Calculated properties

3C-SiC (space group F-43m, cubic), gold-for-silicon substitution, spin-polarized, total moment 2 μB at charge state +1 and 3 μB at charge state 0 by r2SCAN + one-dimensional multiphonon theory with HSE06 coupling (remark: from an extrapolated curve; such values missed their lab check badly, and real capture can be far faster) → direct multiphonon capture cross-section at 300 K (hole capture at charge 0) 1.5e-15 cm²